First-principles data

## ordered AlSe0.5S0.5 (P3m1), S-site As (site 2 of 4), 1-in-12 replacement
r2SCAN+D3(BJ) results
lattice parameter along the a axis: 3.667 Å
lattice parameter c: 32.06 Å
average distance from the impurity site to the 3 nearest atoms: 2.403 Å
change in cell volume per atom: 0.459 %